First-principles data

Formula, System, Method, Remark, Result
a bilayer of PtSSe (Se-Pt-S from the bottom) on HfS2 in AbC CbA stacking, "sites lettered from the bottom, anions in capitals, strained to a common lattice", HSE06-D3(BJ) on r2SCAN+rVV10 geometries, "not checked against measurements; sensitive to the layer spacing, which this method didn't relax", stacking energy with respect to AbC AcB 123.48 meV per unit cell
a bilayer of ZrSSe (Se-Zr-S from the bottom) on PtSe2 midway between AbC AcB and AbC BaC stacking, "sites lettered from the bottom, anions in capitals, strained to a common lattice", optB86b-vdW, not checked against measurements; sensitive to the choice of valence shells, stacking energy with respect to AbC AcB 8.84 meV per unit cell; van der Waals gap (distance between facing atomic planes) 3.115 Å
vdW heterojunction of 1L MgCl2 on 1L HfS2 with antiparallel AbC-BaC stacking order, "sites lettered from the bottom, anions in capitals, strained to a common lattice", HSE06-D3(BJ) on r2SCAN+rVV10 geometries, "not checked against measurements; sensitive to the layer spacing, which this method didn't relax", stacking energy with respect to AbC AcB 8.12 meV per unit cell
a bilayer of ZrSSe (Se-Zr-S from the bottom) on HfSe2 in AbC CbA stacking, "sites lettered from the bottom, anions in capitals, strained to a common lattice", HSE06-D3(BJ) on r2SCAN+rVV10 geometries, "not checked against measurements; sensitive to the layer spacing, which this method didn't relax", stacking energy with respect to AbC AcB 114.40 meV per unit cell
an antiparallel bilayer of MgCl2 on ZrS2 in AbC BaC stacking, "sites lettered from the bottom, anions in capitals, strained to a common lattice", LDA, not checked against measurements, "stacking energy with respect to AbC AcB 12.24 meV per unit cell; van der Waals gap (distance between facing atomic planes) 2.994 Å; out-of-plane potential difference (top minus bottom, in vacuum) 88.1 mV; rigid-layer shear mode frequency 15.5 cm-1; ω_LBM (rigid layers) 40.9 cm-1"
a bilayer of PtSSe (Se-Pt-S from the bottom) on SnS2 with its upper layer shifted 5/12 of the cell's long diagonal from AbC CbA stacking, "sites lettered from the bottom, anions in capitals, strained to a common lattice, AbC AcB is at 1/3", r2SCAN+rVV10, not checked against measurements, "stacking energy with respect to AbC AcB 10.10 meV per unit cell; van der Waals gap (distance between facing atomic planes) 3.180 Å; out-of-plane potential difference (top minus bottom, in vacuum) -729.3 mV"
"ZrSSe/SnS2 stack with the upper layer slid 7/12 of the long diagonal away from AbC CbA stacking, ZrSSe uppermost in S-Zr-Se order from the bottom", "sites lettered from the bottom, anions in capitals, strained to a common lattice, AbC AcB is at 1/3", r2SCAN+rVV10, not checked against measurements, "stacking energy with respect to AbC AcB -2.77 meV per unit cell; van der Waals gap (distance between facing atomic planes) 3.090 Å; out-of-plane potential difference (top minus bottom, in vacuum) -62.6 mV"